{"formula": "orthorhombic Cr2 Mn1 N1", "sg": "C222_1", "xc": "DFT (r2SCAN)", "theoretical electronic band gap [eV]": 0.00}
{"formula": "pyrite-type magnesium ditelluride", "xc": "DD-RSH-CAM with spin-orbit coupling", "theoretical electronic band gap [eV]": 1.90}